DFT results

Compound  Space group  System  Method  Remark  Result
HgMgSe2  P63mc  Te substituting for Se (next to 1 Hg and 3 Mg), 1 in 16  PBEsol+D3  doubtful: it includes the strain energy of another functional's geometry  substitution energy 0.8 eV
Ge7C  P3m1  neutral C vacancy, 32-atom cell  GFN1-xTB (tight binding)  -  DOS near E_F (about ±0.4 eV) 0.222 states/eV per atom